Calculated properties

RPA@r2SCAN gives LiYAuAl (space group F-43m) a formation energy of -0.64 eV per atom.
HSE06 hybrid DFT gives NaAgF6 (space group R-3) (-1% uniaxial strain along [1-100]) a calculated smallest direct gap of 3.615 eV.
r2SCAN meta-GGA predicts that orthorhombic Re5Ga (space group Cmmm, orthorhombic) ((100) biaxial strain, ε = +1.5%) has a calculated band gap of 0.00 eV.
DFT (PBEsol) gives rhombohedral Zn2SeTe (space group R3m, rhombohedral) ((0001) biaxial strain, ε = +3%) a volume of 26.1 Å³ per atom.
rVV10 predicts that trigonal CV2 (space group P-3m1, trigonal) has a density of states within about 0.2 eV of the Fermi level of 0.513 states/eV per atom.
DFT (PBEsol) predicts that monoclinic Rb2InSbTe4 (space group P2/m, monoclinic) (remark: doubtful: the gap is so narrow that the bands may be inverted) has an electron effective mass of 0.31 electron masses.
DFT (PBEsol) predicts that cubic NbOsP (space group F-43m, cubic) has a formation energy of -0.40 eV per atom.
r2SCAN meta-GGA gives CsKSb2SSe3 (space group P1) a volume of 37.0 Å³ per atom.